r2SCAN+rVV10 gives Ag(111)/Hf₃Al₃C₅(0001) a work of separation of 2.59 J/m², a shortest distance across of 2.53 Å and a contact potential of 1.26 eV.